DFT results

MgZn3 (R-3m), (10-11) surface, ending in half a plane of Mg over Zn by r2SCAN → work function 4.02 eV
Hf13S24 (P-1), (1 1 0) surface plane, terminated by 12 S over 12 Hf by r2SCAN → work function 5.08 eV
CaY4Ag5 (P4/mmm), (0 0 1) surface plane, terminated by Ag over Y by r2SCAN → work function 4.02 eV
BiFeO4 (I4_1md), (1 0 1) surface plane, terminated by Bi over O and Fe by r2SCAN → work function 3.99 eV
Sc2Mg2CuAgAu2 (P-4m2), (001) surface, ending in AgAu over ScMg by r2SCAN → work function 4.27 eV
AlSiP3 (Pnma), (010) surface, ending in half a plane of P over Al by r2SCAN → work function 5.07 eV
CrNbSe5 (P2_1/m), (1 0 1) surface plane, terminated by Se over Se, Se and Se by r²SCAN+rVV10 → work function 5.25 eV
SrNi2Si2 (Cmcm), (1 1 2) surface plane, terminated by Si over Sr by r2SCAN → work function 4.03 eV